- CoO6Sr2W (No. 14): r2SCAN+U density 6.83 g cm⁻³, E_hull (compound itself excluded from the hull) -39 meV atom⁻¹
- Ba3Cd4O7 (No. 12): r²SCAN density 6.99 g cm⁻³, E_hull (compound itself excluded from the hull) 5 meV atom⁻¹, atomisation energy per atom 4.10 eV/atom
- B14Ca6O42TcZr7 (No. 148): r²SCAN density 3.76 g cm⁻³, E_hull (compound itself excluded from the hull) 47 meV atom⁻¹, atomisation energy per atom 6.84 eV/atom
- Si3(BO3)4 (I-43d): r²SCAN density 2.02 g cm⁻³, E_hull (compound itself excluded from the hull) 28 meV atom⁻¹, atomisation energy per atom 6.58 eV/atom
- Au8F48RuSb7 (No. 2): r2SCAN+rVV10 density 6.04 g cm⁻³, E_hull (compound itself excluded from the hull) 60 meV atom⁻¹, atomisation energy per atom 3.48 eV/atom
- C2Tc3W (No. 187): r²SCAN density 12.01 g cm⁻³, E_hull (compound itself excluded from the hull) 47 meV atom⁻¹, atomisation energy per atom 7.05 eV/atom, density of states at the Fermi level 0.36 per eV per atom
- BHfSn (No. 164): r²SCAN density 10.45 g cm⁻³, E_hull (compound itself excluded from the hull) 112 meV atom⁻¹, atomisation energy per atom 5.83 eV/atom, density of states at the Fermi level 0.27 per eV per atom
- CdIn2P4Sn (No. 121): r2SCAN+rVV10 density 4.79 g cm⁻³, E_hull (compound itself excluded from the hull) 0 meV atom⁻¹, atomisation energy per atom 3.29 eV/atom
- B2O4Ra (No. 167): r2SCAN+rVV10 density 4.98 g cm⁻³, E_hull (compound itself excluded from the hull) 24 meV atom⁻¹, atomisation energy per atom 6.55 eV/atom
- MoN3TiV (No. 190): r²SCAN density 7.02 g cm⁻³, E_hull (compound itself excluded from the hull) 12 meV atom⁻¹, atomisation energy per atom 6.17 eV/atom, density of states at the Fermi level 0.07 per eV per atom
- AlBMo MAB phase: r²SCAN density 6.41 g cm⁻³, E_hull (compound itself excluded from the hull) -44 meV atom⁻¹, atomisation energy per atom 5.61 eV/atom, density of states at the Fermi level 0.22 per eV per atom [lab value: density = 6.373 g/cm³]
- Al2O7Si2 (No. 12): r²SCAN density 3.43 g cm⁻³, E_hull (compound itself excluded from the hull) 81 meV atom⁻¹, atomisation energy per atom 6.38 eV/atom [lab value: Al2O7Si2 (metakaolinite): density = 2.6 g/cm³ (298 K)]
- AlRuTi2 (No. 225): r²SCAN density 6.14 g cm⁻³, atomisation energy per atom 5.30 eV/atom, density of states at the Fermi level 0.944 per eV per atom
- Zr2TeO6 (P21/c): r²SCAN density 5.88 g cm⁻³, E_hull (compound itself excluded from the hull) 39 meV atom⁻¹, atomisation energy per atom 6.23 eV/atom
- Sr2Sb2O7 (Fd-3m): r2SCAN+rVV10 density 5.98 g cm⁻³, E_hull (compound itself excluded from the hull) 80 meV atom⁻¹, atomisation energy per atom 5.00 eV/atom
- half-Heusler CoSnTa: r²SCAN density 11.48 g cm⁻³, E_hull (compound itself excluded from the hull) -110 meV atom⁻¹, atomisation energy per atom 5.56 eV/atom
- Sr3Ir2O9 (R-3c): r²SCAN density 7.21 g cm⁻³, E_hull (compound itself excluded from the hull) 26 meV atom⁻¹, atomisation energy per atom 5.09 eV/atom
- Y5SiSe4 (Immm): r²SCAN density 5.40 g cm⁻³, E_hull (compound itself excluded from the hull) 26 meV atom⁻¹, atomisation energy per atom 5.39 eV/atom, density of states at the Fermi level 0.38 per eV per atom
- ordered ZnGa2Se2.5S1.5 (No. 4): r2SCAN+rVV10 density 4.77 g cm⁻³, E_hull (compound itself excluded from the hull) 15 meV atom⁻¹, atomisation energy per atom 3.53 eV/atom
- Au2PtY (No. 59): r²SCAN density 14.92 g cm⁻³, E_hull (compound itself excluded from the hull) 26 meV atom⁻¹, atomisation energy per atom 4.98 eV/atom, density of states at the Fermi level 0.28 per eV per atom
- BO3PSr3 (No. 194): r2SCAN+rVV10 density 3.88 g cm⁻³, E_hull (compound itself excluded from the hull) -40 meV atom⁻¹, atomisation energy per atom 5.64 eV/atom
- La3Ir2O (C2/c): r²SCAN density 9.51 g cm⁻³, E_hull (compound itself excluded from the hull) 104 meV atom⁻¹, atomisation energy per atom 6.29 eV/atom, density of states at the Fermi level 0.42 per eV per atom
- RbTl3Cl2F2 (R-3m): r2SCAN+rVV10 density 6.43 g cm⁻³, E_hull (compound itself excluded from the hull) 56 meV atom⁻¹, atomisation energy per atom 3.30 eV/atom
- La2Tl (No. 187): r²SCAN density 8.05 g cm⁻³, E_hull (compound itself excluded from the hull) 6 meV atom⁻¹, atomisation energy per atom 3.74 eV/atom, density of states at the Fermi level 0.58 per eV per atom